Computed values

## LiRaCl3 (Pm-3m)
DFT (r2SCAN) results
E_f: -2.55 eV atom⁻¹

## Ca2Au3Bi (Pmm2)
DFT (r2SCAN) results
cell volume per atom: 24.2 A^3/atom

## hexagonal CaHgTl (P-6m2, hexagonal)
DFT (PBEsol) results
E_f: -0.45 eV atom⁻¹

## trigonal SrYPt₂Sb₂ (P-3m1, trigonal)
DFT (r2SCAN) results
electron-phonon resistivity at 300 K: 34.1 μΩ·cm